Calculated properties

formula  case  functional  remark  Si-C distance at the transition state (a bond that the reaction breaks) [Å]  lower bound on the transition state's imaginary frequency [cm-1]  zero-point correction to the activation barrier [eV]
clean Cu(111)  reaction C4H11O3Si* → C4H9* + H2O3Si* at a full inhibitor layer of butyltrihydroxysilane (bound by Si(nBu)(OH)3 → SiC4H11O3* + ½ H2; 5.4 per nm²), 1.48 nm² cell  r2SCAN+rVV10  the reference surface relaxed to a lower form  2.62  212  -0.08
clean Ru(0001)  reaction 2 SiC4H11O3* → SiC4H12O3* + C4H9 + SiHO3* at a full inhibitor layer of butyltrihydroxysilane (bound by Si(nBu)(OH)3 → SiC4H11O3* + ½ H2; 5.1 per nm²), 1.57 nm² cell  r2SCAN+rVV10  -  2.59  438  -0.08